Calculated properties

At the DFT-PBEsol level, FeCo intermetallic (R-3m, no. 166) (constrained to the FePt lattice) shows a calculated band gap E_g of 0.00 eV. When unstrained FeCo (phase not stated) is measured, the band gap is 0 eV (metallic, no gap).

According to DFT-HSE06, hafnium platinum germanide (HfPtGe) (Pnma, no. 62) has a calculated band gap E_g of 0.00 eV.

According to HSE12s, TiV3SSe7 (Pm) has a calculated band gap E_g of 0.00 eV.

According to DD-RSH-CAM, C12H4Cl4S4 (P21/c, no. 14) (at 3 GPa) has a calculated band gap E_g of 4.14 eV.

At the M08-HX level, barium strontium hafnium sulfide (BaSrHfS4) (Cmmm, no. 65) ((001)-plane biaxial strain: -0.5%) shows a calculated band gap E_g of 3.92 eV.

At the DFT-HSE06 level, ScBr3 (P63/m) shows a calculated band gap E_g of 3.66 eV. When ScBr3 (R-3) is measured, the optical gap is 3.5 eV (p to d band edge, approximate, optical absorption).

According to DFT-PBEsol, Ir3CuAl4 intermetallic (P2/m, no. 10) (constrained to the Co3CuAl4 lattice) has a calculated band gap E_g of 0.00 eV.

According to DFT-HSE06, Si3GeC6 (Cm, no. 8) (+2.4% [100] uniaxial strain, lateral dimensions fixed) has a calculated band gap E_g of 1.15 eV.

At the DFT-HSE06 level, Ga3Au3S3Te2Se (Cm, no. 8) shows a calculated band gap E_g of 0.00 eV.

According to HSEsol, niobium tetratelluride (P4/mcc, no. 124) has a calculated band gap E_g of 0.00 eV. Experimentally, it has a band gap of 0 eV (metallic, no gap).

According to DFT-PBEsol, In7NAs3Bi3 (R3m, no. 160) (constrained to the In7NAs3Sb3 lattice) has a calculated band gap E_g of 0.00 eV.

At the DFT-HSE06 level, Al5InP2As4 (P3m1, no. 156) ((0001)-plane biaxial strain: -1.5%) shows a calculated band gap E_g of 1.20 eV.

According to DFT-HSE06, potassium tetrachloroaurate(III) (C2/c, no. 15) (constrained to the RbAuCl4 lattice) has a calculated band gap E_g of 3.21 eV.

At the DFT-HSE06 level, PtNi2CuGa4 (P4mm) shows a calculated band gap E_g of 0.00 eV.

At the DFT-PBEsol level, In4Pd6SnPb intermetallic (C2/m, no. 12) ((100)-plane biaxial strain: +0.5%) shows a calculated band gap E_g of 0.00 eV.

At the r2SCAN+SOC level, PdRu8 intermetallic (I4/mmm, no. 139) shows a calculated band gap E_g of 0.00 eV.

According to GW (G0W0 from HSE06), Sn2HfF8 (C2/m) (+0.75% biaxial strain in the (001) plane) has a calculated band gap E_g of 6.92 eV.

According to DFT-HSE06, Ga3BP4 (P-4m2) (Pmm2 order) has a calculated band gap E_g of 1.41 eV.

According to DFT-HSE06, Sr2In intermetallic (P-62m, no. 189) has a calculated band gap E_g of 0.00 eV.

According to DFT-PBEsol, tantalum cobalt palladium germanide (Ta3CoPd2Ge3) (Amm2, no. 38) has a calculated band gap E_g of 0.00 eV.

According to DFT-r2SCAN, Zn7MgS7Se (P3m1, no. 156) has a calculated band gap E_g of 2.37 eV.

According to DFT-HSE06, arsenopyrite-type rhodium diantimonide (+2.4% uniaxial deformation along [100]) has a calculated band gap E_g of 0.00 eV.

According to DFT-r2SCAN, titanium vanadium boride (TiVB2) (Pmc21, no. 26) (at 10 GPa) has a calculated band gap E_g of 0.00 eV.

At the WC level, yttrium bismuth telluride (Y2BiTe) (Fd-3m, no. 227) shows a calculated band gap E_g of 0.00 eV.